Formula, Space group, System, Theory, Remark, Result
TaSiCSn, "Pmm2, no. 25", -, DFT (PBEsol), -, distance from tin to the furthest atom in its first coordination sphere 2.162 angstrom
SnGe2N4, Imma, -0.75% biaxial strain in the (001) plane, DFT (PBE), -, distance from tin to the furthest atom in its first coordination sphere 2.166 angstrom; relative change in the (001) interplanar spacing 0.616 %
SnO, Pmn21, at 3 GPa, rVV10, -, distance from tin to the furthest atom in its first coordination sphere 2.199 angstrom; dilatation ΔV/V -10.54 %
ordered Sn0.25Ge0.25Si0.5O2, "Cmmm, no. 65", -, DFT (PBE), -, distance from tin to the furthest atom in its first coordination sphere 2.066 angstrom
SnPtSe4, P2/m, +1% biaxial strain in the (100) plane, r2SCAN+D3(BJ), -, distance from tin to the furthest atom in its first coordination sphere 2.718 angstrom; relative change in the (100) interplanar spacing -1.458 %
H12CuSnN2O6, "P-1, no. 2", "(100) biaxial strain, ε = -3%", r2SCAN+D3(BJ), -, distance from tin to the furthest atom in its first coordination sphere 2.080 angstrom; relative change in the (100) interplanar spacing 1.673 %
AuCu2Sn, "Amm2, no. 38", "(001) biaxial strain, ε = +1%", DFT (PBE), -, distance from tin to the furthest atom in its first coordination sphere 3.090 angstrom; relative change in the (001) interplanar spacing -1.774 %
Sn3PtS6Se2, "Cm, no. 8", under 3 GPa pressure, r2SCAN+D3(BJ), -, distance from tin to the furthest atom in its first coordination sphere 2.669 angstrom; dilatation ΔV/V -7.389 %
CsSnClI2, "Pmmm, no. 47", "(001) biaxial strain, ε = +0.5%", DFT (PBEsol), -, distance from tin to the furthest atom in its first coordination sphere 2.730 angstrom; relative change in the (001) interplanar spacing -0.370 %
AgCuAu2Sn2, "Immm, no. 71", -0.75% uniaxial strain parallel to [001], DFT (PBE), -, distance from tin to the furthest atom in its first coordination sphere 3.076 angstrom
Pb2SnS2Te, "Immm, no. 71", -, DFT (PBEsol), -, distance from tin to the furthest atom in its first coordination sphere 3.024 angstrom
Ca2AgSn, "Amm2, no. 38", -2.4% uniaxial strain parallel to [001], DFT (PBEsol), -, distance from tin to the furthest atom in its first coordination sphere 3.209 angstrom; mean strain normal to the load axis 1.638 %
Ag4CuNiSn2, "Pm, no. 6", "(010) biaxial strain, ε = -3.6%", DFT (PBEsol), doubtful, distance from tin to the furthest atom in its first coordination sphere 2.941 angstrom
ZrAg5Sn2, "Pmm2, no. 25", "(100) biaxial strain, ε = -2%", r2SCAN meta-GGA, -, distance from tin to the furthest atom in its first coordination sphere 3.315 angstrom; relative change in the (100) interplanar spacing 1.895 %
ordered Sn0.5Ge0.5Se0.25S0.25Te0.5, "Pm, no. 6", "(001) biaxial strain, ε = -1.5%", rev-vdW-DF2, -, distance from tin to the furthest atom in its first coordination sphere 2.938 angstrom; relative change in the (001) interplanar spacing 0.710 %
Ag5CuSn2, "Pmm2, no. 25", -, DFT (PBE), -, distance from tin to the furthest atom in its first coordination sphere 3.076 angstrom